{"formula": "Σ5 (210)[001] symmetric tilt grain boundary in L12 Al3Sc", "case": "tensile test normal to the boundary, 0 K, zero in-plane strain, 56-site bicrystal, min. width 4.1 Å, GB separation 13 Å, 450 eV cutoff, strain defined on the clean bicrystal length", "xc": "DFT (r2SCAN)", "d(Al–Al) of the most-stretched pair at the stress maximum [Å]": 3.31, "largest empty-sphere radius at the maximum stress, measured to nuclear centers [Å]": 2.6, "maximum relative lateral slip of neighbor atoms at the stress maximum [Å]": 0.3}